DFT results

| Compound | Space group | Functional | Index of refraction at 589 nm for light polarized perpendicular to the c-axis | Real part of the refractive index for E ∥ c at 589 nm | expt. |
|---|---|---|---|---|---|
| α-CrO(OH) | R3m, rhombohedral | r2SCAN+U+rVV10 shifted to the HSE06 gap | 2.03 | 1.97 | CrO(OH) (phase not stated): refractive index = 2.155 (at 589 nm, in the basal plane), refractive index = 1.975 (at 589 nm, along c) |